Simulation summary

GGA-PBEsol predicts that orthorhombic C8 Cl4 Mo2 N1 O2 [Amm2, orthorhombic] has a formation energy of -0.6 eV per atom.
r²SCAN gives monoclinic C1 Fe1 Mn2 [P2_1/c, monoclinic] a formation energy of 0.1 eV per atom.
r²SCAN gives monoclinic C6 La2 Sr1 [P2_1/c, monoclinic] a formation energy of -0.3 eV per atom.
r2SCAN+U predicts that tetragonal Mn1 O4 Ti1 [I4_1md, tetragonal] has a formation energy of -2.5 eV per atom.
HSE gives MgBeS2 [I-42d] a formation energy of -1.3 eV per atom.
r2SCAN+rVV10 gives HgZnSnTe4 [P-421m] a formation energy of -0.3 eV per atom.
r2SCAN+rVV10 predicts that Ga2PSe [R3m] has a formation energy of -0.6 eV per atom.
r²SCAN predicts that tetragonal Fe17 Ga8 V7 [I4mm, tetragonal] has a formation energy of -0.1 eV per atom.
rev-vdW-DF2 gives trigonal ordered W0.5Mo0.5SiP3 [P-3m1, trigonal] a formation energy of -0.3 eV per atom.
r²SCAN gives NbMoCH [P4/mmm] a formation energy of -0.3 eV per atom.
vdW-DF-cx gives ThTeSe2 [P21/m] a formation energy of -1.3 eV per atom.
r²SCAN gives LiV2O4 [Fd-3m] a formation energy of -2.6 eV per atom.
r2SCAN+rVV10 predicts that cubic C6 Cs2 N6 Os1 Ru1 [Fm-3m, cubic] has a formation energy of -0.3 eV per atom.
r²SCAN predicts that orthorhombic Bi1 F4 Rb1 [Ama2, orthorhombic] has a formation energy of -2.7 eV per atom.
r²SCAN gives tetragonal iron palladium (FePd) [P4/mmm, tetragonal] a formation energy of -0.1 eV per atom.
r²SCAN predicts that tetragonal Cu2 Mn1 [I4/mmm, tetragonal] has a formation energy of 0.0 eV per atom.